Simulation summary

orthorhombic NiPS (No. 29), neutral Ni-site vacancy, supercell size: 24 atoms / HSE12s / electronic DOS in a window of about ±0.4 eV centered on the Fermi energy: 0.333 states/eV per atom